Calculated properties

According to r2SCAN, AgIrO4 (P-1) has a formation energy of -0.5 eV per atom. At the r2SCAN level, Ta2NbMn9 (P1, triclinic) shows a volume of 14 Å³ per atom. At the HSE06 level, CsNa2NpF6 (R3, rhombohedral) shows a calculated least direct gap of 3.33 eV. According to r2SCAN, YScTeSe (R3m) has a band centre from the Fermi level (filled shells, Te 5p) of -4.15 eV, an electrons per atom (filled shells, Se 4p) of 4.6 and a band centre from the Fermi level (filled shells, Se 4p) of -5.43 eV. According to r2SCAN, YRhGa5 (P4/mmm, tetragonal) has a formation energy of -0.6 eV per atom. According to r2SCAN, Ba2PdPt3Zn4 (P-4m2, tetragonal) has a mean Bader charge (Ba) of 1.31 e, a mean Bader charge (Pd) of -0.51 e, a mean Bader charge (Pt) of -1.15 e and a mean Bader charge (Zn) of 0.33 e. According to r2SCAN, RaTa2V2O11 (R-3m, rhombohedral) has an electron mass (in the ab plane) of 0.92 m_e and an electron mass (along c) of 2.6 m_e. According to r2SCAN, BaCaCoN2 (C2/m) has a gap slope with pressure of -25.4 meV/GPa, a calculated gap slope with log volume of 1.42 eV, a calculated least direct gap slope with log volume of 0.94 eV, a log moment slope with log volume of 0.49 and a hydrostatic bulk modulus of 56.0 GPa. According to r2SCAN+rVV10, Fr2YInI6 (Fm-3m, cubic) has a highest NQR line (I) of 86.8 MHz. At the r2SCAN+rVV10 level, TlSrPS4 (Pnma, orthorhombic) shows a mean Bader charge (Tl) of 0.67 e, a mean Bader charge (Sr) of 1.57 e, a mean Bader charge (P) of 1.57 e and a mean Bader charge (S) of -0.95 e. According to r2SCAN, RbIrTeO6 (P312, trigonal) has a net magnetic moment of 0.0 μB per atom. At the r2SCAN level, Ti5Sb (P-62m, hexagonal) shows a mean interband ε2 from 800 to 2500 nm of 39.